r2SCAN predicts that a defect pair of a lithium dopant on a gallium site and a nitrogen dopant on an oxygen site in monoclinic Ga2O3 (charge 0, at a 6-fold site of Ga and a 3-fold site of O, C1 symmetry, local vibrational mode: the only one, mainly a stretch of O-N) has a mode kinetic energy fraction on the defect N of 0.56 and a fraction of the mode's kinetic energy on one O atom 1.37 Å from the defect N atom of 0.43.